Simulation summary

BaCO3 [R3m, No. 160], (0001) in-plane biaxial strain of +1% | HSE | strain perpendicular to the (0001) plane: -1.478 %
ZnHg2Be3S6 [P3m1, No. 156], (0001) in-plane biaxial strain of -1.2% | r²SCAN | strain perpendicular to the (0001) plane: 0.586 %
Mo6Ta [R-3m, No. 166], (0001) in-plane biaxial strain of -2% | r²SCAN | strain perpendicular to the (0001) plane: 2.147 %
HfCrAs2 [P-3m1, No. 164], (0001) in-plane biaxial strain of -2% | r²SCAN | strain perpendicular to the (0001) plane: 1.619 %
AlGa3N3P [R3m, No. 160], (0001) in-plane biaxial strain of +2% | r²SCAN | strain perpendicular to the (0001) plane: -0.876 %
Al5GaSbAs5 [P3m1, No. 156], (0001) in-plane biaxial strain of -3% | HSE | strain perpendicular to the (0001) plane: 1.367 %
Sn2GeSi5 [P3m1, No. 156], (0001) in-plane biaxial strain of -0.8% | r²SCAN | strain perpendicular to the (0001) plane: 0.273 %
InAl3P2Sb2 [R3m], +1.5% biaxial strain in the (0001) plane | HSE | strain perpendicular to the (0001) plane: -0.760 %
HfSn2SiO6 [R3, No. 146], (0001) in-plane biaxial strain of -3% | r²SCAN+rVV10 (remark: doubtful) | strain perpendicular to the (0001) plane: 2.800 %
Mg3N2 [P63/mmc, No. 194], (0001) in-plane biaxial strain of +2% | r²SCAN | strain perpendicular to the (0001) plane: -0.895 %
HfSSe [P3m1, No. 156], (0001) in-plane biaxial strain of -3% | r²SCAN+D3(BJ) | strain perpendicular to the (0001) plane: 1.238 %
CuSc2O [R3m], -3% biaxial strain in the (0001) plane | r²SCAN | strain perpendicular to the (0001) plane: 2.225 %